Simulation summary

bond scission of adsorbed CH3CH2I that gives C2H5* and I* on rhodium (111) | optB88-vdW//rev-vdW-DF2 (remark: not checked against measurements) | energy of reaction with all species adsorbed separately: -1.21 eV